formula  symmetry  system  method  remark  result
SiH<sub>2</sub>Cl adsorbed on the Ni/Si-terminated (111) surface of NiSi precovered with 0.6 iPr-dad per nm²  -  1.54 nm² cell, iPr-dad: 1,4-diisopropyl-1,4-diazabutadiene  optB88-vdW//rev-vdW-DF2  the same calculation in rev-vdW-DF2 missed its lab check on clean surfaces  formation energy relative to SiH<sub>4</sub>(g), HCl(g) and H<sub>2</sub>(g) -1.92 eV
pristine molybdenum (110) substrate  -  N atom (in C10H24N3W; bonded to 2 C and W) of reacted W(NtBu)2(NMe2)2 (split into C10H24N3W (on Mo) and C2H6N (on Mo)), 0.65 nm⁻² coverage  RPBE ΔSCF on r2SCAN+rVV10 geometries  its lab check passed, but had no case like this; other products may be lower  N 1s BE (vs. E<sub>F</sub>, one-point calibration to experiment) 398.49 eV
monoclinic ZrO2  P21/c  Ge on Zr's site next to Si on Zr's site, charge +1, spin 1/2, about C1 symmetry, nucleus: O with 3 Zr at 2.03 to 2.21 Å, 2.79 Å from the atom with the most spin  HSE06  -  ¹⁷O A<sub>iso</sub> -4.41 MHz; ¹⁷O anisotropic HFCC A<sub>aniso</sub> (A∥ = A<sub>iso</sub> + 2A_aniso) -4.30 MHz; ¹⁷O nuclear quadrupole coupling e²Qq/h -0.55 MHz; electric field gradient asymmetry parameter 0.40; spin density integrated over the atom's Voronoi cell 0.024 electrons; s contribution to the site's PAW-sphere spin magnetisation 0.001 electrons
3R-molybdenum disulfide  -  fluorine incorporated on the sulfur sublattice, Wyckoff 3a site, 3-fold coordinated by Mo, mean neighbour distance 2.40 Å  HSE06  a charge may not be stable; this method missed its lab check  acceptor level (0/-1) below E<sub>c</sub> 0.06 eV
hafnium silicate (HfSiO<sub>4</sub>)  I4<sub>1</sub>/amd, No. 141  lanthanum incorporated on the hafnium sublattice, charge 0, spin 1/2, about C1 symmetry, nucleus: Si with 4 O at 1.61 to 1.66 Å, 2.85 Å from the atom with the most spin  PBEsol on HSE06 geometries  the defect's images may have set the spin's place  spin density integrated over the atom's Voronoi cell -0.002 electrons
6-fold site of α-AlF<sub>3</sub>(01-12)  -  reaction Al(OH)3* → Al vacancy + Al(OH)3(g) at a top Al atom (originally bonded to 6 F), periodic surface cell, 1.92 nm² in area  RPBE//r2SCAN+rVV10  not checked against measurements; a state may be metastable  energy cost of releasing the etch product from the surface into the gas phase 4.02 eV
zircon-type ZrSiO<sub>4</sub>  -  nitrogen incorporated on the oxygen sublattice, μ<sub>tot</sub>(q = +2) = 1 μB, μ<sub>tot</sub>(q = +1) = 0 μB, q = +2 in a metastable atomic configuration  HISS  one charge is never the lowest (negative U); the same atoms are lower as another defect; from an extrapolated curve; such barriers missed their lab check, and real ones can be far lower  E<sub>b</sub>,p (classical, CC diagram, q = +1 before capture) 0.00 eV
In-Ga-O in the amorphous phase (In:Ga at. ratio 1:2)  -  O atom (neighbours Ga at 1.82 Å (which has 4 O), In at 2.21 Å (7 O), In at 2.22 Å (5 O); 2.97 Å from the defect) at an O vacancy (charge 0; the missing O was bonded to 1 In and 2 Ga; nearest metals In at 1.7 Å, Ga at 1.8 Å, Ga at 2.8 Å, Ga at 3.1 Å and In at 3.3 Å)  r²SCAN  not checked against measurements; a learned potential made the glass; includes a lasting rearrangement of the glass; with the core hole its sign may differ  O 1s binding energy shift without final-state effects, relative to the O average in the defect-free film -0.66 eV; initial-state ΔBE(O 1s) vs. the same atom without the defect -0.45 eV
cubic yttrium oxide  Ia-3, No. 206  germanium–aluminum complex (Ge<sub>Y</sub>–Al<sub>Y</sub>), q = -1, sites: Y (6 O at 2.25–2.33 Å) and Y (6 O at 2.28 Å)  r²SCAN  -  Y Bader charge (one atom, 3.2 Å from the defect center) 2.21 e; O Bader charge (one atom, 3.2 Å from the defect center) -1.43 e; O Bader charge (one atom, 3.5 Å from the defect center) -1.43 e; O Bader charge (one atom, 3.7 Å from the defect center) -1.56 e; O Bader charge (one atom, 3.8 Å from the defect center) -1.43 e; O Bader charge (one atom, 4.4 Å from the defect center) -1.42 e
W at the fcc Cu Σ13 (431)[-111] symmetric tilt boundary  -  1 solute atom per 0.98 nm²  PBEsol  only its sign in r2SCAN was checked against measurements  ΔW<sub>sep</sub> per solute atom (Rice-Wang), as-cleaved solute site, negative for embrittlement 1.04 eV
diffusion of the interstitial F in bulk CsCl-type RhAl  -  -  RPBE  not checked against measurements  energy barrier for migration 0.54 eV
Ga-Zn-O in the amorphous phase (Ga:Zn at. ratio 5:1)  -  O atom (bonded to 3 Ga at 1.85 to 2.01 Å), pristine structure from quench run 8  r2SCAN with semicore states  such values missed their lab check; a learned potential made the glass  electric quadrupole coupling constant C_Q of the O-17 nucleus 5.67 MHz
amorphous 1:2:1 indium-gallium-zinc oxide  -  Zn atom (bonded to 5 O; to 4 O without the defect; 2.63 Å from the defect) at interstitial H (charge +1; as a hydroxyl; nearest metals Ga at 2.4 Å, Ga at 2.4 Å, Zn at 2.6 Å, Zn at 2.7 Å and In at 2.8 Å)  HSE06 on r2SCAN geometries  such values missed their lab check; a learned potential made the glass  C_Q(⁶⁷Zn) -37.0 MHz
amorphous In-Zn oxide (In:Zn = 1:1)  -  O atom (bonded to 2 In and 2 Zn; 2.59 Å from the defect) at interstitial H (charge -1; as H on metal; nearest metals Zn at 1.7 Å, Zn at 1.7 Å, Zn at 2.1 Å, In at 3.4 Å and Zn at 3.5 Å)  HSE06 on r2SCAN geometries  such values missed their lab check; a learned potential made the glass; usually not the lowest form at this charge; includes a lasting rearrangement of the glass  electric quadrupole coupling constant C_Q of the O-17 nucleus -3.41 MHz
In-Ga-O in the amorphous phase (In:Ga at. ratio 2:1)  -  In atom (bonded to 6 O; 2.50 Å from the defect) at an O vacancy holding two H (charge +2; as one H on metal and a hydroxyl; the missing O was bonded to 4 In; nearest metals In at 2.1 Å, In at 2.2 Å, In at 2.5 Å, In at 2.6 Å and Ga at 3.6 Å)  LAK on r2SCAN geometries  such values missed their lab check, which had only other elements; a learned potential made the glass  C_Q(¹¹⁵In) -269 MHz
NbOI<sub>2</sub> monolayer (NbOI<sub>2</sub> structure type)  -  biaxially strained by -1%, initialized in a polar state and then relaxed  HSE06 on r2SCAN+rVV10 geometries  not checked against measurements  in-plane 2D electric polarization 53 pC/m; effective charge per metal atom averaged over the polar displacement 9.8 e
IrAl  Pm-3m, No. 221  gold incorporated on the aluminum sublattice  optB86b-vdW on r2SCAN geometries  not checked against measurements; may not be converged with the cell's size  dissolution energy of Au with elemental bulk Au and Al as reference states 2.72 eV
bilayer of GaSe-type Ga2SSe (S-Ga-Ga-Se from the bottom) on H-MoTe2 in AbA BccB stacking  -  stacking listed bottom to top, anions in uppercase, layers strained to a common in-plane lattice constant  rev-vdW-DF2  not checked against measurements  out-of-plane potential difference (top minus bottom, in vacuum) 214.8 mV; wavenumber of the rigid-layer shear mode 16.1 cm^-1; out-of-plane rigid-layer mode frequency 26.0 cm^-1
W diffusion along the Σ13 (31-40)[0001] symmetric tilt grain boundary in hcp Ru  -  -  PBEsol  the same calculation in r2SCAN missed its lab check; may depend on the cell's width  tungsten interstitial or interstitialcy migration barrier in the [5-720] direction 2.42 eV
W(110)/amorphous Al<sub>2</sub>O<sub>3</sub>/W(110) with an excess of 6.2 O atoms nm⁻²  -  W atom (bonded to 1 O at 2.03 Å, 8 W at 2.58 to 3.26 Å and 1 Al at 3.22 Å; 2.1 Å from the defect's centre; in the electrode's outer plane) at an O vacancy (1.4 Å outside the electrode's outer plane) in a stack  r²SCAN  one small model of the interface; the stack has a lower, rebuilt form  topological (Bader) charge of W in the ground state 0.21 e
boron nitride (BN)  F-43m, No. 216  magnesium–carbon complex (Mg<sub>B</sub>–C<sub>N</sub>), most stable geometry for each charge state  HSE06  not checked against measurements  ΔE<sub>f</sub> (q = 0) at a hydrostatic volume change ΔV/V<sub>0</sub> = -1.5% 412 meV; ΔE<sub>f</sub> (q = 0) at a hydrostatic volume change ΔV/V<sub>0</sub> = +1.5% -407 meV; change in defect formation energy at +2% biaxial strain in the (001) plane, most favorable orientation, charge state 0 -891 meV; formation energy at -1% strain under [110] uniaxial stress relative to the unstrained crystal, charge state 0, energetically most favourable orientation 164 meV; formation energy at +1% strain under [110] uniaxial stress relative to the unstrained crystal, charge state 0, energetically most favourable orientation -250 meV
niobium (Nb)  Im-3m, No. 229  Sn solute substituting for Nb at the screw dislocation with Burgers vector 1/2⟨111⟩, b = 1/2⟨111⟩, ξ ∥ ⟨111⟩, defect repeated periodically every 8.5 Å along the line  PBEsol  -  shortest interatomic distance to Sn at the core 2.81 Å; Löwdin Q(Sn), core site -0.36 e; distance from the dislocation core center to the most stable site 3.2 Å; excess Voronoi volume of its most stable site in the clean dislocation core 0.8 %
pristine (111) facet of Rh  -  ordered monolayer of the carboxylic acid C13H23F3O2 (R-COOH → RCOO* + ½ H2, R = 12,12,12-trifluorododecyl), surface density 4.6 molecules per nm², 2 in each cell  optB88-vdW on rev-vdW-DF2 geometries  not checked against measurements  grafting energy per molecule from the vapour onto the ungrafted surface (favourable when negative) -2.31 eV
reaction ZrCpCl2* + AlH3Cl* → ZrHCpCl2* + AlH2Cl* on Al-terminated D023-ZrAl3(110)  -  -  harmonic transition-state theory on rev-vdW-DF2  this method missed its lab check on barriers  log₁₀(k<sub>1</sub>/s⁻¹), forward step, per site with θ = 1 for each adsorbed reactant, T = 200 °C 3.0; log₁₀(k<sub>1</sub>/s⁻¹), forward step, per site with θ = 1 for each adsorbed reactant, T = 300 °C 4.8; log₁₀(k<sub>1</sub>/s⁻¹), forward step, per site with θ = 1 for each adsorbed reactant, T = 400 °C 6.1; log10 k<sub>b</sub> (s⁻¹ per site, unit coverages) at 300 °C 0.8